Calculated properties

Q: What does DFT (r2SCAN) give for Cr located at the Σ5 (001) twist grain boundary of fcc Rh (one solute atom per 0.72 nm²) (remark: this method missed its lab check)?
A: The segregation energy from a substitutional site in bulk Rh (negative if bound) (most stable site) is -0.08 eV.